Relaxed structures from a DFT study of interstitial Cu at the perfect basal screw dislocation in GaN (P63mc)

They can include metastable forms and reference structures, such as a clean host or a free molecule. Learned potentials proposed many of the starting structures, and made any amorphous part.

The defect in the dipole's cell (CuGa288N288, charge -1), relaxed in r2SCAN:
577
Lattice="16.6421 -15.5336 1.5917 16.5744 15.5336 -1.592 0 0 12.7345" pbc="T T T"
N 23.264 7.473 -0.762
Ga 10.367 8.074 -0.576
Ga 21.428 8.104 -0.574
N 12.209 7.439 -0.45
N 21.436 10.054 -0.52
Ga 12.216 5.491 -0.415
Ga 17.727 5.515 -0.38
N 17.733 7.464 -0.44
Ga 15.894 8.092 -0.404
N 15.902 10.041 -0.378
Ga 12.208 10.669 -0.425
Ga 17.738 10.683 -0.397
N 15.893 4.866 -0.343
N 17.739 12.632 -0.308
Ga 15.9 13.266 -0.256
N 12.2 2.256 -0.206
N 17.705 2.278 -0.226
Ga 15.877 2.916 -0.197
Ga 17.707 0.328 0.031
N 15.889 -0.322 0.09
Ga 12.235 0.311 0.153
N 3.866 2.273 0.225
Ga 29.746 2.91 0.227
N 17.754 -2.906 0.299
Ga 15.919 -2.271 0.27
N 12.244 -2.919 0.364
Ga 21.449 -2.254 0.399
N 10.427 -0.328 0.358
N 26.002 2.267 0.367
Ga 10.413 -2.271 0.508
N 10.405 -5.49 0.623
Ga 7.609 2.899 0.575
N 7.611 4.846 0.635
Ga 26.057 5.516 0.575
Ga 23.318 -4.795 0.771
Ga 24.189 2.967 0.756
N 24.22 4.917 0.823
Ga 24.204 8.099 0.816
Ga 6.702 -4.846 0.902
N 6.691 -2.892 0.945
N 23.304 -2.817 0.865
N 27.018 -5.516 1.035
Ga 9.441 5.481 0.984
N 9.429 7.428 0.995
N 20.494 7.485 1.033
Ga 20.485 5.54 1.093
Ga 13.134 8.082 1.147
Ga 18.655 8.104 1.146
Ga 20.503 10.683 1.093
Ga 4.856 -2.272 1.169
Ga 27.008 -2.27 1.212
N 9.392 2.24 1.239
N 20.461 2.296 1.222
N 13.142 4.852 1.195
N 18.652 4.883 1.211
Ga 14.975 5.501 1.241
N 14.975 7.45 1.189
N 13.144 10.029 1.162
N 18.663 10.052 1.183
Ga 14.977 10.676 1.219
N 28.853 -2.916 1.294
Ga 6.646 0.349 1.32
Ga 18.634 2.929 1.336
N 14.984 12.624 1.321
Ga 18.661 13.268 1.291
N 4.843 -0.322 1.401
N 14.959 2.268 1.414
Ga 13.128 2.906 1.376
N 27.006 -0.319 1.469
N 32.553 -0.319 1.513
Ga 1.159 0.329 1.51
Ga 20.453 0.342 1.549
Ga 28.84 0.316 1.53
N 18.638 -0.313 1.642
Ga 14.984 0.32 1.669
N 15.01 -13.261 1.755
Ga 18.685 -12.611 1.773
N 13.164 -0.326 1.76
N 28.814 2.27 1.81
N 18.7 -10.662 1.926
Ga 15.014 -10.032 1.927
N 15.001 -2.912 1.88
Ga 13.167 -2.275 1.929
Ga 18.686 -2.263 1.879
Ga 9.444 0.312 1.943
Ga 4.797 2.926 1.856
Ga 26.977 2.915 1.943
N 13.181 -10.672 1.985
Ga 20.536 -10.018 2.015
N 15.009 -8.082 1.99
Ga 13.169 -7.448 2.046
Ga 18.697 -7.436 2.015
N 18.699 -5.487 1.995
Ga 15.008 -4.861 1.978
N 20.523 -2.887 2.012
N 6.591 2.238 2.039
N 20.534 -8.073 2.113
N 13.17 -5.499 2.054
Ga 20.54 -4.839 2.089
N 9.463 -2.902 2.141
N 26.99 4.87 2.136
N 9.471 -8.065 2.198
Ga 9.474 -4.851 2.228
Ga 23.115 0.582 2.168
Ga 6.663 5.486 2.218
Ga 24.237 -7.444 2.354
N 24.247 -5.49 2.366
N 23.241 2.513 2.446
Ga 23.273 5.52 2.444
N 23.268 7.475 2.424
N 7.636 -5.48 2.47
Ga 7.641 -2.258 2.529
Ga 26.085 -4.861 2.616
Ga 24.27 -2.209 2.58
N 10.385 4.84 2.611
Ga 10.372 8.061 2.598
Ga 21.43 8.1 2.615
N 21.416 4.931 2.678
N 12.214 7.434 2.731
N 17.737 7.461 2.745
N 21.435 10.052 2.665
N 3.923 -2.899 2.761
N 26.09 -2.915 2.777
N 7.69 -0.317 2.753
Ga 10.373 2.898 2.828
Ga 21.397 2.988 2.76
N 15.899 4.865 2.841
Ga 12.218 5.488 2.767
Ga 17.735 5.511 2.805
Ga 15.896 8.09 2.781
N 15.902 10.039 2.805
Ga 12.22 10.662 2.756
Ga 17.738 10.682 2.788
Ga 29.786 -2.27 2.904
N 17.74 12.632 2.877
Ga 15.901 13.266 2.928
Ga 3.907 0.339 3.043
N 12.199 2.255 2.977
N 17.715 2.28 2.956
Ga 15.886 2.915 2.986
N 2.086 -0.317 3.074
N 29.807 -0.321 3.089
Ga 31.625 0.324 3.12
N 21.49 -0.275 3.204
N 24.401 -0.325 3.165
Ga 17.743 0.332 3.219
Ga 26.172 0.337 3.16
N 17.764 -13.259 3.343
N 15.915 -0.319 3.272
Ga 12.234 0.311 3.338
Ga 15.931 -12.618 3.358
N 3.864 2.273 3.408
Ga 29.745 2.913 3.409
N 15.939 -10.668 3.508
Ga 17.774 -10.025 3.521
N 12.244 -2.919 3.548
N 17.759 -2.905 3.48
Ga 15.926 -2.269 3.453
N 10.426 -0.328 3.543
N 21.464 -10.66 3.609
Ga 12.251 -10.033 3.593
N 12.243 -8.08 3.645
N 17.772 -8.078 3.599
Ga 15.932 -7.444 3.581
N 15.932 -5.495 3.572
Ga 17.772 -4.853 3.575
Ga 21.488 -2.238 3.599
N 26.065 2.292 3.562
Ga 21.465 -7.447 3.724
N 21.47 -5.503 3.697
Ga 12.246 -4.864 3.651
Ga 10.412 -2.272 3.694
Ga 10.406 -7.435 3.777
N 10.406 -5.486 3.808
Ga 7.608 2.898 3.758
N 7.611 4.844 3.819
Ga 26.082 5.525 3.767
N 23.302 -8.098 3.918
Ga 23.306 -4.868 3.949
Ga 24.275 3.033 3.925
N 24.242 4.952 4.023
Ga 24.205 8.086 4.007
Ga 6.701 -4.847 4.089
N 6.69 -2.892 4.131
N 23.283 -2.932 4.058
N 27.031 -5.531 4.198
Ga 9.444 5.474 4.168
N 9.439 7.421 4.178
N 20.5 7.471 4.224
Ga 20.5 5.521 4.287
Ga 13.136 8.076 4.331
Ga 18.66 8.096 4.331
N 13.146 10.021 4.348
Ga 20.505 10.681 4.277
Ga 4.856 -2.272 4.354
Ga 27.051 -2.272 4.417
N 9.39 2.239 4.421
N 20.466 2.282 4.389
N 13.143 4.849 4.378
N 18.661 4.878 4.397
Ga 14.977 5.498 4.423
N 14.977 7.447 4.372
N 18.665 10.046 4.367
Ga 14.979 10.671 4.404
N 28.886 -2.929 4.474
Ga 6.644 0.348 4.503
Ga 18.646 2.924 4.52
N 14.992 12.618 4.508
Ga 18.662 13.266 4.476
N 4.841 -0.322 4.584
N 14.961 2.266 4.593
Ga 13.13 2.904 4.558
N 27.15 -0.335 4.674
N 32.551 -0.318 4.694
Ga 1.158 0.328 4.693
Ga 28.926 0.319 4.728
N 18.684 -0.315 4.817
Ga 14.991 0.318 4.846
Ga 20.521 0.334 4.764
Ga 23.558 0.397 4.814
N 15.01 -13.26 4.936
N 13.168 -0.328 4.941
Ga 18.683 -12.613 4.955
N 28.843 2.27 5.005
Ga 4.796 2.923 5.04
N 18.697 -10.665 5.108
Ga 15.013 -10.033 5.111
N 15.003 -2.914 5.061
Ga 13.169 -2.276 5.113
Ga 18.699 -2.267 5.059
Ga 9.441 0.311 5.126
N 13.177 -10.671 5.167
Ga 20.534 -10.026 5.2
N 15.009 -8.083 5.174
Ga 13.168 -7.451 5.233
Ga 18.694 -7.442 5.199
N 13.17 -5.501 5.239
N 18.694 -5.496 5.177
Ga 15.009 -4.862 5.161
N 20.521 -2.916 5.174
N 6.59 2.236 5.223
Ga 27.001 2.896 5.159
N 20.532 -8.083 5.298
Ga 20.537 -4.859 5.263
N 9.461 -2.907 5.327
N 26.994 4.85 5.332
N 9.48 -8.062 5.383
Ga 9.473 -4.858 5.415
Ga 6.663 5.48 5.404
Ga 24.241 -7.469 5.539
N 23.282 2.242 5.46
N 24.26 -5.524 5.551
Ga 23.285 5.49 5.65
N 23.27 7.449 5.618
N 7.635 -5.49 5.657
Ga 24.334 -2.399 5.693
Ga 7.64 -2.259 5.713
Ga 26.119 -4.926 5.8
N 10.385 4.836 5.796
Ga 10.375 8.046 5.794
Ga 21.435 8.095 5.799
N 21.438 10.047 5.849
N 3.924 -2.901 5.946
N 24.594 -0.566 5.947
N 7.688 -0.318 5.937
Ga 21.444 2.89 5.912
N 21.446 4.854 5.858
N 12.218 7.427 5.917
N 17.736 7.457 5.928
Ga 12.222 10.65 5.944
N 26.166 -3.012 5.955
Ga 10.373 2.895 6.011
N 15.898 4.861 6.024
Ga 12.22 5.483 5.951
Ga 17.734 5.507 5.986
Ga 15.896 8.087 5.965
N 15.904 10.036 5.991
Ga 17.74 10.678 5.972
Ga 29.794 -2.279 6.097
N 17.716 2.271 6.131
N 17.744 12.627 6.062
Ga 15.906 13.262 6.115
Ga 3.907 0.338 6.228
N 12.199 2.254 6.159
Ga 15.886 2.91 6.167
N 2.087 -0.318 6.258
N 29.834 -0.332 6.303
Ga 26.208 0.263 6.343
Ga 31.642 0.321 6.318
N 21.422 -0.366 6.396
N 15.917 -0.322 6.447
Ga 17.749 0.321 6.386
N 17.765 -13.26 6.527
Ga 15.931 -12.62 6.542
Ga 12.232 0.31 6.516
Ga 15.929 -2.272 6.634
N 3.865 2.272 6.593
Ga 29.757 2.908 6.605
N 15.938 -10.67 6.691
Ga 17.774 -10.028 6.705
N 12.241 -2.923 6.73
N 17.764 -2.907 6.659
N 10.424 -0.329 6.723
N 21.463 -10.664 6.794
Ga 12.253 -10.041 6.786
N 12.242 -8.088 6.832
N 17.771 -8.081 6.784
Ga 15.932 -7.446 6.765
N 15.933 -5.497 6.756
Ga 12.244 -4.87 6.835
Ga 17.773 -4.856 6.757
Ga 21.472 -2.294 6.775
N 26.052 2.217 6.75
Ga 21.462 -7.456 6.908
N 21.463 -5.512 6.881
Ga 10.411 -2.272 6.876
Ga 7.608 2.896 6.943
Ga 10.401 -7.452 6.973
N 10.404 -5.499 6.996
N 7.61 4.842 7.005
Ga 26.036 5.455 6.954
N 23.301 -8.106 7.107
Ga 23.309 -4.902 7.134
Ga 24.195 2.749 7.132
N 23.291 -2.977 7.214
N 24.203 4.762 7.199
Ga 24.204 8.085 7.19
Ga 6.702 -4.849 7.273
N 6.69 -2.894 7.315
Cu 23.21 -0.168 7.257
N 27.036 -5.552 7.407
Ga 9.443 5.469 7.355
Ga 20.501 5.503 7.449
N 9.436 7.414 7.368
N 20.499 7.456 7.395
Ga 4.856 -2.273 7.538
Ga 13.136 8.074 7.517
Ga 18.662 8.091 7.512
N 13.147 10.018 7.538
Ga 20.506 10.677 7.461
Ga 27.049 -2.305 7.6
N 9.392 2.239 7.607
N 20.478 2.273 7.567
N 13.142 4.848 7.563
N 18.659 4.871 7.576
Ga 14.975 5.497 7.605
N 14.977 7.445 7.556
N 18.667 10.042 7.551
Ga 14.979 10.67 7.589
N 28.888 -2.942 7.665
Ga 6.644 0.347 7.688
Ga 13.127 2.903 7.74
Ga 18.645 2.917 7.69
N 14.991 12.617 7.693
Ga 18.663 13.265 7.661
N 4.841 -0.323 7.769
N 14.957 2.264 7.772
N 27.131 -0.372 7.888
N 32.565 -0.323 7.888
Ga 1.166 0.328 7.882
Ga 20.489 0.324 7.91
Ga 28.905 0.307 7.924
N 18.65 -0.316 8.005
Ga 14.98 0.315 8.018
N 15.021 -13.263 8.126
Ga 18.684 -12.614 8.14
N 13.16 -0.33 8.119
N 15.001 -2.916 8.24
Ga 18.692 -2.266 8.243
N 28.829 2.263 8.188
Ga 4.797 2.925 8.225
N 18.698 -10.666 8.293
Ga 15.016 -10.034 8.297
Ga 15.008 -4.864 8.343
Ga 13.166 -2.278 8.293
Ga 9.443 0.311 8.309
Ga 26.978 2.881 8.344
N 13.183 -10.675 8.357
Ga 20.534 -10.028 8.385
N 15.01 -8.084 8.357
Ga 13.169 -7.454 8.416
Ga 18.695 -7.444 8.383
N 13.17 -5.504 8.422
N 18.694 -5.498 8.361
N 20.519 -2.915 8.376
N 6.59 2.236 8.408
N 20.532 -8.085 8.486
Ga 20.537 -4.861 8.452
N 9.462 -2.907 8.51
N 26.987 4.841 8.515
N 9.46 -8.11 8.57
Ga 9.473 -4.856 8.597
Ga 6.664 5.484 8.591
Ga 24.241 -7.472 8.73
N 24.253 -5.529 8.746
N 7.636 -5.493 8.839
Ga 23.278 5.462 8.807
N 23.272 7.431 8.787
Ga 7.641 -2.259 8.896
Ga 24.275 -2.328 8.855
N 24.422 -0.438 8.854
N 23.181 2.321 8.872
Ga 26.097 -4.904 8.984
N 10.385 4.838 8.984
N 21.414 4.897 9.047
Ga 10.37 8.059 8.976
Ga 21.436 8.083 8.974
N 21.439 10.039 9.029
N 26.107 -2.974 9.138
N 3.925 -2.904 9.13
N 7.69 -0.318 9.12
Ga 21.364 2.959 9.131
Ga 12.218 5.486 9.136
N 12.212 7.432 9.102
N 17.735 7.458 9.109
Ga 15.895 8.088 9.147
Ga 12.214 10.657 9.125
Ga 10.374 2.897 9.198
N 15.894 4.864 9.206
Ga 17.731 5.508 9.164
N 15.902 10.037 9.176
Ga 17.738 10.679 9.154
N 17.74 12.629 9.245
Ga 29.794 -2.279 9.28
N 12.2 2.254 9.344
N 17.705 2.278 9.308
Ga 15.877 2.914 9.346
Ga 15.901 13.264 9.3
N 2.089 -0.319 9.447
Ga 3.908 0.339 9.414
N 29.837 -0.333 9.486
Ga 26.068 0.27 9.491
Ga 31.641 0.322 9.501
Ga 23.012 0.488 9.513
N 15.883 -0.324 9.624
N 21.316 -0.336 9.624
Ga 17.701 0.328 9.554
N 17.77 -13.26 9.714
Ga 15.937 -12.619 9.729
Ga 12.235 0.31 9.701
N 17.753 -2.913 9.839
Ga 15.921 -2.273 9.815
N 3.866 2.272 9.778
Ga 29.751 2.911 9.783
N 15.941 -10.669 9.877
Ga 17.776 -10.027 9.89
Ga 15.931 -7.447 9.949
N 15.93 -5.498 9.939
Ga 17.77 -4.859 9.939
N 12.242 -2.923 9.913
N 10.426 -0.328 9.907
N 26.015 2.243 9.931
N 21.464 -10.661 9.98
Ga 12.245 -10.043 9.964
N 12.238 -8.089 10.013
N 17.771 -8.081 9.968
Ga 12.243 -4.871 10.017
Ga 21.458 -2.284 9.98
Ga 10.397 -7.457 10.144
Ga 21.465 -7.451 10.092
N 21.467 -5.509 10.066
Ga 10.412 -2.272 10.059
Ga 7.61 2.899 10.128
Ga 26.057 5.498 10.135
N 10.404 -5.502 10.173
N 7.612 4.845 10.19
N 23.302 -8.102 10.297
Ga 23.303 -4.866 10.313
N 23.268 -2.929 10.388
Ga 24.215 2.935 10.37
N 24.221 4.884 10.394
Ga 24.202 8.084 10.363
Ga 6.701 -4.849 10.454
N 6.691 -2.894 10.497
Ga 9.441 5.481 10.538
N 27.026 -5.534 10.586
Ga 20.483 5.531 10.642
N 9.43 7.43 10.551
N 20.494 7.476 10.581
Ga 20.505 10.678 10.64
Ga 4.857 -2.272 10.721
N 13.141 4.851 10.747
N 14.974 7.449 10.74
Ga 13.133 8.081 10.701
Ga 18.655 8.099 10.694
N 13.14 10.027 10.721
N 18.664 10.047 10.734
N 28.872 -2.933 10.842
Ga 27.034 -2.28 10.769
N 9.393 2.24 10.791
N 20.423 2.289 10.768
N 18.645 4.884 10.761
Ga 14.974 5.5 10.79
Ga 14.974 10.675 10.772
Ga 18.663 13.267 10.843
Ga 6.647 0.348 10.871
Ga 13.128 2.905 10.926
Ga 18.609 2.934 10.882
N 14.977 12.623 10.876
N 4.844 -0.323 10.952
N 27.103 -0.344 11.01
N 14.96 2.267 10.96
N 32.555 -0.321 11.076
Ga 1.16 0.328 11.067
Ga 20.349 0.344 11.116
Ga 28.882 0.315 11.081
N 18.559 -0.327 11.173
Ga 14.981 0.317 11.21
N 15.017 -13.261 11.308
Ga 18.686 -12.611 11.326
N 13.161 -0.328 11.307
N 15.001 -2.914 11.427
Ga 18.673 -2.272 11.425
N 28.822 2.27 11.365
Ga 4.798 2.926 11.408
N 13.18 -10.672 11.536
N 18.701 -10.662 11.478
Ga 15.014 -10.033 11.479
N 15.008 -8.083 11.541
N 18.689 -5.499 11.546
Ga 15.008 -4.863 11.527
Ga 13.167 -2.276 11.478
Ga 9.445 0.312 11.494
Ga 26.976 2.895 11.512
Ga 20.537 -10.018 11.571
Ga 13.166 -7.452 11.598
Ga 18.693 -7.443 11.568
N 13.169 -5.502 11.605
Ga 20.532 -4.865 11.634
N 20.499 -2.932 11.553
N 6.591 2.237 11.591
N 20.535 -8.072 11.674
N 9.463 -2.907 11.692
N 26.992 4.855 11.694
N 9.47 -8.081 11.752
Ga 9.473 -4.858 11.777
N 24.461 -0.394 11.843
Ga 6.663 5.49 11.772
Ga 24.236 -7.443 11.915
N 24.243 -5.49 11.931
N 7.635 -5.492 12.019
Ga 24.28 -2.249 11.997
N 23.173 2.354 11.966
Ga 23.264 5.521 11.995
Ga 7.642 -2.258 12.079
Ga 26.093 -4.878 12.164
N 10.385 4.841 12.164
N 21.411 4.917 12.227
N 26.102 -2.95 12.314
N 3.924 -2.903 12.311
N 7.692 -0.317 12.303
Ga 21.371 2.971 12.299
Ga 10.374 2.899 12.381
Ga 29.777 -2.274 12.46
N 2.09 -0.318 12.628
Ga 3.909 0.339 12.595
Ga 26.049 0.3 12.601
Ga 23.024 0.457 12.628
N 21.232 -0.362 12.662
N 29.794 -0.325 12.665
Ga 31.615 0.321 12.684
N 17.767 -13.259 12.896
Ga 15.933 -12.619 12.912
N 15.94 -10.669 13.06
Ga 12.25 -10.038 13.147
Ga 17.774 -10.025 13.074
Ga 15.931 -7.444 13.133
N 15.93 -5.495 13.124
Ga 17.77 -4.854 13.125
N 21.466 -10.659 13.162
N 12.241 -8.084 13.197
N 17.77 -8.078 13.153
Ga 12.246 -4.865 13.2
Ga 10.402 -7.441 13.328
Ga 21.472 -7.426 13.28
N 21.482 -5.472 13.255
N 23.301 -8.094 13.476
